Calculated properties

r²SCAN+rVV10 gives Mg-substituted wurtzite ZnO (66.7% cation-site substitution) ((0001) thin film, +1% epitaxial strain, one Mg32Zn16O48 SQS supercell, lowest unconstrained path found for ferroelectric switching of 48 f.u.) (remark: not checked against measurements) a ferroelectric switching barrier of 53.0 meV per formula unit.
DFT-r2SCAN gives Hf0.5Zr0.5O2 (polar orthorhombic, No. 29) doped with In and Nb on 12.5% and 12.5% of the cation sites respectively (zero pressure, single Hf12Zr12In4Nb4O64 SQS realization, lowest switching path found with all atoms free to move independently, 32 f.u.) (remark: not checked against measurements) a ferroelectric switching barrier of 37.6 meV per formula unit.